NaTl2InF6 [Fm-3m]
functional: r²SCAN+rVV10
volumetric mass density: 6.94 g cm⁻³
formation energy with respect to competing phases: -44 meV/atom
cohesive energy: 3.95 eV atom⁻¹

B1 Be3 N3 [P63/m]
functional: r2SCAN
volumetric mass density: 2.35 g cm⁻³
cohesive energy: 5.71 eV atom⁻¹

Hf3 Os4 Zr1 [I4/mmm]
functional: r2SCAN
volumetric mass density: 16.77 g cm⁻³
formation energy with respect to competing phases: 1 meV/atom
cohesive energy: 7.89 eV atom⁻¹
electronic DOS g(E_F): 0.13 per eV per atom

Br4 S1 [I-43m]
functional: r²SCAN+rVV10
volumetric mass density: 3.97 g cm⁻³
formation energy with respect to competing phases: 78 meV/atom
cohesive energy: 1.77 eV atom⁻¹

α-WB [I41/amd]
functional: r2SCAN
volumetric mass density: 15.63 g cm⁻³
formation energy with respect to competing phases: -79 meV/atom
cohesive energy: 7.46 eV atom⁻¹
electronic DOS g(E_F): 0.28 per eV per atom
observed: density = 16 g/cm³ (α, tetragonal, theoretical density), cohesive energy = 7.73 eV per atom (tetragonal, atomization energy from thermochemical data at 298 K)

Ba1 Mn4 P4 Sr1 [P4/mmm]
functional: r2SCAN
volumetric mass density: 4.60 g cm⁻³
formation energy with respect to competing phases: -7 meV/atom
cohesive energy: 4.05 eV atom⁻¹

tetragonal spinel CuMn2O4
functional: r2SCAN
volumetric mass density: 5.49 g cm⁻³
formation energy with respect to competing phases: 23 meV/atom
cohesive energy: 4.81 eV atom⁻¹
electronic DOS g(E_F): 0.47 per eV per atom
observed: CuMn2O4 (Fd-3m): density = 5.01 g/cm³

Al1 Ir1 Ti1 [Pnma]
functional: r2SCAN
volumetric mass density: 9.59 g cm⁻³
formation energy with respect to competing phases: 74 meV/atom
cohesive energy: 6.02 eV atom⁻¹
electronic DOS g(E_F): 0.35 per eV per atom

Cl3 Fe1 K1 [Pnma]
functional: PBE
volumetric mass density: 2.70 g cm⁻³
formation energy with respect to competing phases: 41 meV/atom
cohesive energy: 3.27 eV atom⁻¹

Br2 In1 Li1 [I4/mcm]
functional: r²SCAN+rVV10
volumetric mass density: 4.44 g cm⁻³
formation energy with respect to competing phases: 36 meV/atom
cohesive energy: 3.01 eV atom⁻¹

PrH2 [Fm-3m]
functional: PBE
volumetric mass density: 5.52 g cm⁻³
formation energy with respect to competing phases: -20 meV/atom
electronic DOS g(E_F): 0.28 per eV per atom
observed: density = 5.65 g/cm³

Li7Sb3S11 [P1]
functional: r2SCAN
volumetric mass density: 2.62 g cm⁻³
formation energy with respect to competing phases: 58 meV/atom
cohesive energy: 3.29 eV atom⁻¹

Cu1 Hg1 O2 [P21/c]
functional: r2SCAN
volumetric mass density: 9.41 g cm⁻³
formation energy with respect to competing phases: 42 meV/atom
cohesive energy: 3.05 eV atom⁻¹

Ag1 I2 Na1 [P4/mmm]
functional: r2SCAN
volumetric mass density: 5.20 g cm⁻³
formation energy with respect to competing phases: 37 meV/atom
cohesive energy: 2.48 eV atom⁻¹

Ca2 O4 U1 [Pbam]
functional: r²SCAN+U
volumetric mass density: 6.21 g cm⁻³
formation energy with respect to competing phases: 33 meV/atom

half-Heusler NbFeBi
functional: r2SCAN
volumetric mass density: 10.75 g cm⁻³
cohesive energy: 4.30 eV atom⁻¹

C8N4S8 [P-1]
functional: r²SCAN+D4
volumetric mass density: 2.06 g cm⁻³
formation energy with respect to competing phases: 262 meV/atom

EuIF [R-3m]
functional: r²SCAN+rVV10
volumetric mass density: 5.85 g cm⁻³
formation energy with respect to competing phases: 137 meV/atom
cohesive energy: 4.51 eV atom⁻¹

Li2BeF4 [P-3m1]
functional: r2SCAN
volumetric mass density: 2.57 g cm⁻³
formation energy with respect to competing phases: 23 meV/atom
cohesive energy: 4.80 eV atom⁻¹

Ce2 O6 Zr1 [P-3m1]
functional: r2SCAN
volumetric mass density: 6.85 g cm⁻³
formation energy with respect to competing phases: 46 meV/atom
cohesive energy: 7.09 eV atom⁻¹

Cs1 F4 W1 [P4/mmm]
functional: r²SCAN+U
volumetric mass density: 5.57 g cm⁻³
formation energy with respect to competing phases: 97 meV/atom

Mo2CrB2 [P4/mbm]
functional: r2SCAN
volumetric mass density: 8.37 g cm⁻³
formation energy with respect to competing phases: -6 meV/atom
cohesive energy: 5.85 eV atom⁻¹
electronic DOS g(E_F): 0.51 per eV per atom

LuOs3B2 [P6/mmm]
functional: PBE
volumetric mass density: 15.96 g cm⁻³
formation energy with respect to competing phases: 92 meV/atom
cohesive energy: 7.30 eV atom⁻¹
electronic DOS g(E_F): 0.46 per eV per atom

MnCrI5 [P-1]
functional: r²SCAN+U+rVV10
volumetric mass density: 5.24 g cm⁻³
formation energy with respect to competing phases: 79 meV/atom

Cs2BaCl4 [I-42d]
functional: PBE
volumetric mass density: 3.60 g cm⁻³
formation energy with respect to competing phases: 42 meV/atom
cohesive energy: 3.53 eV atom⁻¹
observed: Cs2BaCl4 (I-43d): density = 3.75 g/cm³ (Eu-doped)

cubic double perovskite Sr2CrNbO6
functional: r²SCAN+U
volumetric mass density: 5.63 g cm⁻³
formation energy with respect to competing phases: -64 meV/atom

C6 N4 O2 S2 [P-1]
functional: r²SCAN+D4
volumetric mass density: 1.94 g cm⁻³
formation energy with respect to competing phases: 351 meV/atom

Cd2 Se1 Te1 [R3m]
functional: r²SCAN+rVV10
volumetric mass density: 5.70 g cm⁻³
formation energy with respect to competing phases: 19 meV/atom
cohesive energy: 2.57 eV atom⁻¹

Al2 Co1 Fe2 [I4/mmm]
functional: r2SCAN
volumetric mass density: 6.19 g cm⁻³
formation energy with respect to competing phases: 40 meV/atom
cohesive energy: 4.56 eV atom⁻¹
electronic DOS g(E_F): 0.55 per eV per atom

Al1 Mn3 Ni4 [P4/mmm]
functional: r2SCAN
volumetric mass density: 7.23 g cm⁻³
formation energy with respect to competing phases: 20 meV/atom
cohesive energy: 4.36 eV atom⁻¹
electronic DOS g(E_F): 0.41 per eV per atom

RbMnAs [P4/nmm]
functional: r2SCAN
volumetric mass density: 4.44 g cm⁻³
formation energy with respect to competing phases: -137 meV/atom
cohesive energy: 2.94 eV atom⁻¹

As2 O7 Th1 [Cmcm]
functional: PBE
volumetric mass density: 3.95 g cm⁻³
formation energy with respect to competing phases: -46 meV/atom
cohesive energy: 5.43 eV atom⁻¹
observed: As2 O7 Th1 (α, cubic, Pa-3): density = 4.41 g/cm³